First-principles data

Q: What does ωB97X-D3(BJ) give for gaseous SiFI2⁺ (singlet, cation of: fluorodiiodosilyl radical)?
A: The Si–F separation is 1.555 Å, the distance from central Si to ligand I is 2.296 Å, the ∠F–Si–I is 117 deg and the iodine–silicon–iodine angle is 127 deg.

Task: estimate the r2SCAN meta-GGA result for Li diffusing by the vacancy mechanism in WSi2 (tungsten disilicide) (space group I4/mmm, No. 139) (substituting for Si, as a complex with a vacant Si site) (remark: not checked against measurements; may not be converged with the cell's size).
Answer: binding energy of the solute–vacancy pair (positive values mean binding) -0.59 eV

Task: estimate the DFT (PBEsol) result for a 4-atom cluster of tungsten on an α-cristobalite SiO2(101) slab terminated with 4.9 single silanols nm⁻² (putative global minimum, unreacted with the surface) (remark: the same calculation in r2SCAN+rVV10 missed its lab check; may include a change of the surface itself; rests on an intact structure that is metastable against reacting with the surface).
Answer: average adatom–adatom binding energy per atom of the cluster, isolated-adatom reference (positive = attractive) 4.35 eV, ΔE for detaching one adatom to infinite separation on the surface 6.11 eV, energy per metal atom referenced to the bulk phase of the metal 4.29 eV and average binding energy per atom of the supported cluster, free-atom reference (positive = bound) 4.85 eV

Q: What does PBEsol on r2SCAN geometries give for an added Al atom in a-Si:H (H content 10 at.%) (defect charge +1, ensemble average over cells) (remark: not checked against measurements; a learned potential made the glass; a saddle is unconfirmed)?
A: The activation barrier for moving 10 Å from the ground-state site is 1.89 eV.

Task: estimate the r2SCAN meta-GGA result for an interstitial N atom (N_i) in Al3Sc (scandium trialuminide) (space group Pm-3m, No. 221) (lowest-energy site, N coordinated by 4 Al and 2 Sc, N from NH3 with H2 as by-product) (remark: not checked against measurements).
Answer: E_sol (no ZPE) 0.34 eV and E_sol (with ZPE) -0.09 eV

Task: estimate the optB88-vdW//rev-vdW-DF2 result for *CH3CH2CH2 → *CH3CH2CH + *H over Ru(10-15) (remark: not checked against measurements).
Answer: energy change of the surface reaction, each species adsorbed on its own -0.20 eV

Task: estimate the r2SCAN+rVV10 result for an unsupported 8-cation-layer (101) slab cleaved from ferroelectric o-HfO2 (Pca21) (Ps along c, 2 × (F⁻ adsorbed on the + face, F replacing O on the − face) per cell of area 36 Å²) (remark: not checked against measurements; it may have no barrier to the lower form; only metastable).
Answer: average Bader charge per cation in cation layer 1 from the P+ surface 2.63 e, average Bader charge per cation in cation layer 2 from the P+ surface 2.66 e, average Bader charge per cation in cation layer 3 from the P+ surface 2.66 e, average Bader charge per cation in cation layer 4 from the P+ surface 2.66 e, average Bader charge per cation in cation layer 5 from the P+ surface 2.65 e and average Bader charge per cation in cation layer 6 from the P+ surface 2.65 e

Task: estimate the HSE06 + one-dimensional multiphonon theory result for interstitial F next to interstitial H in InGaZnO4 (space group P2/m) (with its cations ordered, net spin 2 μB at charge +2 and 1 μB at charge +1) (remark: the same atoms are lower as another defect; from an extrapolated curve; such values missed their lab check badly, and real capture can be far faster).
Answer: hole capture cross section by direct multiphonon emission at 300 K for the defect in charge state +1 1.5e-22 cm², hole capture cross section by direct multiphonon emission at 450 K for the defect in charge state +1 6.3e-21 cm², direct multiphonon rate coefficient for hole capture at T = 300 K into the defect with initial charge q = +1 1.2e-15 cm³/s and Ea(σp) near 300 K, q = +1 before capture 0.27 eV

Task: estimate the detailed balance with unit sticking on optB88-vdW//rev-vdW-DF2 result for adsorbed BCl3 on Ni(111) (remark: the same calculation in rev-vdW-DF2 missed its lab check on binding energies).
Answer: log10(kd/s⁻¹) for desorption at 200 °C 5.0, log10(kd/s⁻¹) for desorption at 300 °C 6.9 and log10(kd/s⁻¹) for desorption at 400 °C 8.2

Task: estimate the RPBE at r2SCAN's lattice result for the vacancy–H complex (V_O–H_i) in sinoite (disilicon dinitride oxide) (C1-symmetric defect with net charge -2).
Answer: length of the defect's H-Si bond 1.560 Å

Task: estimate the LAK on r2SCAN geometries result for SnO2:Ge (P42/mnm, 2.08% of Sn sites, [Ge] = 5.7×10²⁰ cm⁻³) (non-SOC calculation, ordered array of neutral impurities, host at its undoped r2SCAN lattice constants) (remark: not checked against measurements).
Answer: folding-corrected conduction band slope dE/dk relative to the undoped band's, at the energy one electron per dopant would fill up to 1, conduction-band spectral weight after unfolding, at the energy one electron per impurity atom would reach 99 %, fraction of conduction-band weight on germanium at the level one electron per dopant would fill to 1.4 % and pre-doping CB weight on the replaced atom at EF for 1 e⁻ per dopant 1.2 %

Task: estimate the RPBE//r2SCAN+rVV10 result for the reaction Mg* + 2 F* + 2 HCl(g) → Mg vacancy + MgCl2(g) + 2 HF(g) at a top Mg atom (originally bonded to 5 F) on (110) surface of MgF2 (periodic surface cell, 1.58 nm² in area) (remark: r2SCAN+rVV10 missed its lab check on which materials etch).
Answer: overall reaction energy, normalised to the number of atoms removed 4.03 eV

Q: What does B2GP-PLYP-D3(BJ)//ωB97X-D3(BJ) give for the gas-phase dissociation WF4(NH2) → WF4 + NH2 (remark: not checked against measurements)?
A: The bond strength (BDE, 0 K) is 3.66 eV.

Q: What does r2SCAN-D4//PBE0-D3(BJ) give for the gas-phase reaction B(OtBu)3 + H2O → B(OH)(OtBu)2 + tBuOH (remark: not checked against measurements; the barrier from the reactants' complex may be much higher)?
A: The enthalpy of activation at 298 K (one step, relative to separated reactants) is 84.4 kJ/mol.

Q: What does PBE0-D3(BJ)//ωB97X-D3(BJ) give for gaseous GaCl(NMe3) (name: chloro(trimethylamine)gallium) (remark: not checked against measurements; more diffuse functions might bind the anion more; the ion is at best metastable; a dipole-bound anion wouldn't show in this basis)?
A: The EA_ad is 0.00 eV.

Q: What does ωB97M(2) with measured sublimation enthalpies and rev-vdW-DF2's formation energy of the solid give for the reaction IrH(PF3)4(g) + 5/2 [AlI3]2(g) + 13 H2(g) → IrAl(s) + 4 AlF3(g) + 4 PH3(g) + 15 HI(g) (remark: the same calculation in ωB97M-V missed its lab check)?
A: The change in enthalpy on reaction, ΔH, at 298 K is 8.63 eV.